1. CoNi$_{2}$Zn$_{3}$ [Cmmm]: r2SCAN meta-GGA cell volume per atom 11.8 Å^3/atom